Computed values

Q: What does r2SCAN give for AlFe2GaMn2Ti2 in #115?
A: The net spin moment is 1.04 μB/atom.

Task: estimate the r2SCAN+rVV10 result for Br8NOs2 in #12.
Answer: net spin moment 0.00 μB/atom